Compound & Symmetry & Method & ρ [g cm⁻³] & ΔE vs. competing phases [meV atom⁻¹] & Cohesive energy Ec [eV per atom] \\
\hline
rhombohedral LiNiRuF6 & #146 & r2SCAN+rVV10 & 4.65 & 68 & 4.33 \\